Computed values

With HISS, we obtain for the (100) surface of SrSnS2 [Pmn21] (10.4 Å film) a theoretical smallest direct gap of 1.288 eV.

With r2SCAN+rVV10, we obtain for the (10-10) surface of BaCuO2 [P3121] (6.5 Å film) a theoretical smallest direct gap of 0.681 eV.

Calculations on the (100) surface of RbCa2Cl5 [Immm] (4.2 Å film) with HSE yield a theoretical smallest direct gap of 5.917 eV.

With r²SCAN, we obtain for Mg₄ZnSe₅ [I-4m2, No. 119] a theoretical smallest direct gap of 2.872 eV.